Simulation summary

Within r2SCAN+rVV10 shifted to the HSE06 gap, monoclinic CsTlSe4 in Cm, no. 8 is found to have a refractive index n along [010] at λ = 589 nm of 1.38, a refractive index along c* at a wavelength of 589 nm of 2.96 and a refractive index at 589 nm for light polarized along a of 4.13.

Within r2SCAN+rVV10 shifted to the HSE06 gap, SnO in I4/m is found to have an ordinary-ray index of refraction at a wavelength of 589 nm of 2.47 and a RI at 589 nm (along c) of 2.90. In the lab, SnO (P4/nmm) shows a refractive index of 2.78 (at 589 nm).